Simulation summary

With r2SCAN meta-GGA, we obtain for monoclinic Ru8SiGe3 (Pm) a theoretical electronic band gap of 0.0 eV.

Calculations on hexagonal MnCuGa (P-6m2) with DFT (PBEsol) yield a theoretical electronic band gap of 0.0 eV.

With HISS, we obtain for the (001) face of orthorhombic ZrPtSi2 (Cmcm) (3.9 Å thick film) a theoretical electronic band gap of 0.0 eV.

With PBEsol+D3(BJ), we obtain for the (110) face of tetragonal InGaAs2 (I-42d) (12.5 Å thick film) a theoretical electronic band gap of 0.7 eV. Measurements on bulk Ga0.5In0.5As (alloy, F-43m) find a band gap of 0.75 eV.

Calculations on hexagonal TaRh3 (P6_3/mmc) with BEEF-vdW yield a theoretical electronic band gap of 0.0 eV.

Calculations on the (010) face of orthorhombic Sr2CeO4 (Pbam) (10.3 Å thick film) with HISS+SOC yield a theoretical electronic band gap of 4.6 eV.

With DFT (PBEsol), we obtain for the (11-20) face of rhombohedral CoPd3 (R-3m) (8.1 Å thick film) a theoretical electronic band gap of 0.0 eV.

Calculations on orthorhombic Ba2Sr2HfTiS8 (Amm2) with M05 yield a theoretical electronic band gap of 1.9 eV.